Compound; Symmetry; Case; Theory; Remark; ε(0); measured
ordered LiGaSe₁.₅Te₀.₅; No. 5; -1% biaxial strain in the (010) plane; GGA-PBEsol; -; 9.2; -
LiThNTe; R-3m; -; r²SCAN; -; 16.7; -
BiGaSr₂O₆; No. 12; on the lattice of Sr2AuBiO6; r²SCAN; doubtful; 16.1; -
AlInN2; P-4m2; -; r²SCAN; -; 10.1; -
Pd₂YLaO₅; No. 6; -; r²SCAN; -; 17.6; -
BeCd5S4Se2; Cm; -; r²SCAN; -; 10.9; -
BiInK₂IBr₅; No. 1; -; r²SCAN; -; 17.6; -
Cs2SrCdCl6; Fm-3m; -1.6% biaxial strain in the (110) plane; r²SCAN; -; 10.1; -
ThNa₂BrCl₅; No. 8; -; r²SCAN+D3(BJ)-ATM; -; 4.8; -
double perovskite NbAlSr₂O₆; -; +1.6% uniaxial strain along [110]; GGA-PBEsol; -; 29.9; unstrained NbAlSr2O6 (Fm-3m): static permittivity = 31 (ceramic, microwave frequency)
GaCd₂AgSeS₃; No. 8; -; GGA-PBEsol; doubtful; 10.6; -
Nb₂SnO₆; No. 15; -; GGA-PBEsol; -; 74.5; -
TiO2-II; Pbcn; +1.8% shear strain between [001] and [100]; r²SCAN; -; 65.4; unstrained TiO2 (rutile, P42/mnm): static permittivity = 100 (ceramic)
MgCl₂; No. 122; -; r²SCAN; doubtful: it relaxed to a cell whose proportions differ from the given one's by over 8%; 4.0; -
Sc2BiAsO6; R3m; -; GGA-PBEsol; -; 14.4; -
AgBC₄N₄; No. 215; -3% uniaxial strain along [001]; GGA-PBEsol; -; 3.0; -